amorphous In-Ga-Zn oxide (In:Ga:Zn = 1:1:2), Ga atom (bonded to 4 O at 1.83 to 1.90 Å), defect-free, quenched sample 1; r2SCAN (remark: such values missed their lab check; a learned potential made the glass; the sign means little, as η is near 1); ⁷¹Ga NMR quadrupolar coupling parameter C_Q 15.6 MHz; EFG tensor asymmetry 0.94
amorphous-phase InGaZnO<sub>4</sub>, Ga atom (bonded to 4 O; 3.40 Å from the defect) at interstitial H (charge -1; as H on metal; nearest metals In at 1.9 Å, In at 2.2 Å, Ga at 2.6 Å, Ga at 2.6 Å and Zn at 2.8 Å); HSE06 on r²SCAN geometries (remark: such values missed their lab check; a learned potential made the glass; usually not the lowest form at this charge; the sign means little, as η is near 1); ⁷¹Ga NMR quadrupolar coupling parameter C_Q -21.2 MHz
a-InGaZnO (In:Ga:Zn = 2:2:1), Ga atom (bonded to 4 O; 3.28 Å from the defect) at interstitial H (charge +1; as a hydroxyl; nearest metals Ga at 2.2 Å, Ga at 2.5 Å, Ga at 2.7 Å, In at 2.8 Å and Ga at 3.3 Å); HSE06 on r²SCAN geometries (remark: such values missed their lab check; a learned potential made the glass); ⁷¹Ga NMR quadrupolar coupling parameter C_Q -12.9 MHz
a-InGaZnO (In:Ga:Zn = 1:3:2), Ga atom (bonded to 5 O; to 4 O without the defect; 3.84 Å from the defect) at an O vacancy holding one H (charge -1; as H on metal; the missing O was bonded to 1 In, 1 Ga and 1 Zn; nearest metals Zn at 1.8 Å, In at 2.3 Å, Ga at 2.8 Å, Zn at 3.2 Å and Ga at 3.5 Å); HSE06 on r²SCAN geometries (remark: such values missed their lab check; a learned potential made the glass; metals trap two of the electrons, and in HSE06 such forms are almost never as stable as charge +1; includes a lasting rearrangement of the glass); ⁷¹Ga NMR quadrupolar coupling parameter C_Q -15.7 MHz